{"compound": "aniline adsorbed on bare TiN(100)", "system": "coverage 0.86 per nm², intact", "method": "rev-vdW-DF2", "min. d(N–Ti), adsorbate N to surface Ti [Å]": 2.38}
{"compound": "aniline adsorbed on bare C54-TiSi2(001)", "system": "molecular adsorption, coverage 0.64 nm⁻²", "method": "r²SCAN+rVV10", "remark": "the thin slab distorts; the surface is metastable, as it has a lower form; a bond of the surface opens", "min. d(N–Ti), adsorbate N to surface Ti [Å]": 2.30, "largest adsorption-induced change in C-N bond length [Å]": 0.041, "largest adsorption-induced change in N-H bond length [Å]": 0.012, "largest change in C-C bond length on adsorption [Å]": 0.011}
{"compound": "HNMe2 adsorbed on bare rutile TiO2(110)", "system": "coverage 0.87 per nm², intact", "method": "r²SCAN+rVV10", "min. d(N–Ti), adsorbate N to surface Ti [Å]": 2.25, "N-H(ads)···O hydrogen bond length (shortest, H···O) [Å]": 2.08, "largest adsorption-induced change in C-N bond length [Å]": 0.022, "largest adsorption-induced change in N-H bond length [Å]": 0.013}